At the GGA-PBEsol level, ordered In0.5Al0.5Te (space group No. 140) (started as C2/c) shows a ΔEf of -0.34 eV/atom.
At the PET-OMat-S (machine-learned potential) level, Sc4MnRu (space group No. 59) shows a ΔEf of -0.16 eV/atom.
At the r²SCAN level, Au6Ag5 (space group No. 71) shows a ΔEf of -0.03 eV/atom.
At the GGA-PBEsol level, Fe6AlSi (space group No. 123) shows a ΔEf of -0.24 eV/atom.
At the GGA-PBEsol level, WTeO6 (space group P-3) shows a ΔEf of -1.56 eV/atom.
At the SCAN level, W5VN6 (space group No. 156) (remark: doubtful: it includes the strain energy of another functional's geometry) shows a ΔEf of -0.22 eV/atom.
At the GGA-PBEsol level, MgGa2O4 (space group No. 160) shows a ΔEf of -2.23 eV/atom.
According to BLYP, RuCo2NiRh2Al6 (space group Pmm2) (remark: doubtful: it includes the strain energy of another functional's geometry) has a ΔEf of -0.75 eV/atom.
According to r²SCAN, ZrPdSi (space group No. 186) has a ΔEf of -0.92 eV/atom.
At the AM05 level, Mn2CoSi3 (space group No. 65) (remark: not the ground state; doubtful: it includes the strain energy of another functional's geometry) shows a ΔEf of -0.35 eV/atom.
According to PET-OMat-S (machine-learned potential), LaCu3P2 (space group No. 164) has a ΔEf of -0.59 eV/atom.
According to HSE, VNiAs (space group No. 62) (remark: doubtful: it includes the strain energy of another functional's geometry) has a ΔEf of -0.51 eV/atom.
At the LDA level, BiSbO4 (space group No. 65) shows a ΔEf of -1.39 eV/atom.
According to GGA-PBEsol, Ga5N2P3 (space group R3m) has a ΔEf of -0.26 eV/atom.
At the vdW-DF level, ordered Sn0.5Si0.5C (space group No. 160) (remark: doubtful: it includes the strain energy of another functional's geometry) shows a ΔEf of 0.87 eV/atom.
According to GGA-PBEsol, Mn2Fe5Co (space group No. 44) has a ΔEf of -0.03 eV/atom.